Simulation summary

Task: estimate the HSE06 result for substitutional Ga on an Hf site near the amorphous HfO$_{2}$/amorphous InGaZnO$_{4}$ interface (z = 1.7 Å into a-HfO$_{2}$ (z = 0 at interface 2), bonding neighbors: 6 O) (remark: one site in one model; a metastable level; involves a charge at which the stack's own anions bond to each other; this method missed its lab check; includes rebonding).
Answer: ΔQ (+1/0) 11.5 amu^½ Å

Q: What does HISS give for Bi on Si's site next to interstitial Cl in diamond cubic Si [Fd-3m] (net spin 0 μB at charge +2 and 1 μB at charge +1) (remark: one charge is never the lowest (negative U); the pair isn't bound at some charges)?
A: The ΔQ (+2/+1) is 2.49 amu^½ Å and the ΔR$_{max}$ between charge states +2 and +1 is 0.35 Å.

Q: What does HISS give for a zirconium vacancy (VZr) in zircon-type ZrSiO$_{4}$ (overall spin moment 2 μB when the defect charge is +2, 1 μB when it is +1)?
A: The ΔQ (+2/+1) is 2.50 amu^½ Å and the ΔR$_{max}$ between charge states +2 and +1 is 0.19 Å.

Task: estimate the HISS result for the carbon-vacancy pair (CO–VO) in alpha-aluminum(III) oxide (net spin moment: 0 μB for charge +2, 1 μB for charge +1, metastable defect configuration for charge +1) (remark: it has rearranged away from the named sites).
Answer: ΔQ (+2/+1) 3.23 amu^½ Å and ΔR$_{max}$ between charge states +2 and +1 0.59 Å

Task: estimate the DD-r2SCAN result for Mg on Si's site next to a vacancy of O in α-quartz SiO2 [P3221] (net spin 1 μB at charge +1 and 0 μB at charge 0).
Answer: ΔQ (+1/0) 2.59 amu^½ Å and ΔR$_{max}$ between charge states +1 and 0 0.24 Å

Q: What does DD-r2SCAN give for the nitrogen-tantalum pair (NO–TaHf) in baddeleyite-type hafnium(IV) oxide (O site with Hf coordination number 3 and average bond distance 2.08 Å, supercell moment 1 μB for charge +3, 0 μB for charge +2, metastable atomic arrangement for charge +2) (remark: one charge is never the lowest (negative U); the pair isn't bound at some charges)?
A: The ΔQ (+3/+2) is 2.95 amu^½ Å and the ΔR$_{max}$ between charge states +3 and +2 is 0.15 Å.

Q: What does HISS give for Nb on In's site in zinc-blende InP [F-43m] (net spin 1 μB at charge +1 and 2 μB at charge 0)?
A: The ΔQ (+1/0) is 1.46 amu^½ Å and the ΔR$_{max}$ between charge states +1 and 0 is 0.06 Å.

Q: What does HSE06 give for V_O near the interfaces of a ZrO$_{2}$/SiO$_{2}$ bilayer on Si(001) (2.8 Å into amorphous ZrO$_{2}$ from interface 3 (the second SiO$_{2}$/ZrO$_{2}$ interface), site bonded to 4 Zr) (remark: one site in one model; one charge is only metastable; the glass itself may hold the carrier; the defect moves or rebonds away from this site; a lower structure may be missing; this method missed its lab check; includes rebonding)?
A: The ΔQ (+2/+1) is 14.1 amu^½ Å.